With LDA, we obtain for the ScZrIn(100) surface (I4mm, No. 107) (4.9 Å thick film) a density of states within about 0.2 eV of the Fermi level of 1.418 states/eV per atom.

Calculations on a substitutional manganese impurity at the scandium site (MnSc) in delafossite ScCuO$_2$ (R$\bar{3}$m, No. 166) (1 out of 13) with DD-RSH-CAM yield a net spin moment of the cell of 4 μB.